Calculated properties

crystal, system, method, defect bond length d_B-H from a single-k-point calculation in the 64-site supercell [Å], net μ_spin [Bohr magnetons]
gallium arsenide (GaAs), "B(Ga)–H(i) pair, C3v-symmetric defect, net charge -1", DFT (r2SCAN), 1.203, 0